Simulation summary

Compound	Symmetry	Case	Functional	Remark	Energy of substitution [eV]
InSnSb	P3m1	Mg substituting for In, 1 in 9	r2SCAN+rVV10	doubtful: it includes the strain energy of another functional's geometry	-0.19
Zn<sub>3</sub>STe<sub>2</sub>	C222	Al dopant on a Zn site (next to 4 Te), 1 in 12	DFT-HSE06	doubtful: it includes the strain energy of another functional's geometry	1.16
Cs<sub>4</sub>CdZnPb<sub>2</sub>	C2/m	Au dopant on a Cd site, 1 in 4	rev-vdW-DF2	doubtful: it includes the strain energy of another functional's geometry	0.04
Ti<sub>2</sub>CoCu<sub>3</sub>Al<sub>2</sub>	Pm	Zn dopant on an Al site (5-fold site), 1 in 8	DFT-r2SCAN	-	0.61
TaW<sub>2</sub>MoP<sub>4</sub>	P3m1	Zr dopant on a W site (site 1 of 2), 1 in 8	PET-MAD-S 1.6 (machine-learned potential)	-	-1.91
SnFBr	P2<sub>1</sub>/m	Cl dopant on a F site, 1 in 12	DFT-HSE06	doubtful: it includes the strain energy of another functional's geometry	2.11
CdZn<sub>2</sub>S<sub>2</sub>Te	Imm2	P dopant on a Te site, 1 in 5	SevenNet-l3i5 (machine-learned potential)	-	0.76
Ca<sub>2</sub>Zn<sub>4</sub>AlGe<sub>3</sub>	P-4m2	Ni dopant on a Zn site (site 3 of 3), 1 in 16	DFT-HSE06	-	-0.97
MgCd<sub>5</sub>Te<sub>6</sub>	P2	In dopant on a Cd site (site 3 of 3), 1 in 10	DFT-r2SCAN	doubtful	0.91
Pd<sub>5</sub>Al<sub>3</sub>	Pbam	Sn dopant on a Pd site (next to 6 Al and 7 Pd), 1 in 20	r2SCAN+SOC	-	2.25
Zr4GaAl	P4/mcc	Pb substituting for Ga, 1 in 4	DFT-PBEsol	-	0.80
Mo<sub>2</sub>CrRuN<sub>4</sub>	P-3m1	Cl dopant on a N site (next to 3 Mo and 3 Ru), 1 in 16	DFT-PBEsol	-	2.50
CsGaS<sub>3</sub>	P2<sub>1</sub>/c	Ge dopant on a Ga site, 1 in 8	DFT-HSE06	doubtful: it includes the strain energy of another functional's geometry	2.26
L11 PdAg	R-3m	In substituting for Pd, 1 in 16	DFT-r2SCAN	doubtful	-1.03
Cu2CdSnS2Se2	Fmm2	Cl substituting for Se, 1 in 8	r2SCAN+SOC	doubtful: it includes the strain energy of another functional's geometry	0.14
MgCoGe	P4/nmm	Ir dopant on a Co site, 1 in 8	DFT-PBEsol	-	-0.25